First-principles data

| Crystal | Space group | System | Method | Result |
|---|---|---|---|---|
| hexagonal Ca-Pt-Al compound CaPt₄Al₆ | P6̄m2 | substitutional Hg impurity at the Al site (Hg(Al)) (5-fold site), on 1 of 18 sublattice sites | r2SCAN | lattice parameter along the a axis 7.264 Å; unit-cell parameter c 4.079 Å; avg. dopant–NN distance (5 neighbors) 2.735 Å; ΔV_atom/V_atom 1.415 % |
| monoclinic Ca-La-Cu-Ga compound Ca₂LaCu₄Ga₂ | C2/m | - | PBEsol | near-Fermi-level density of states (DOS, window half-width ≈ 0.2 eV) 0.615 states/eV per atom |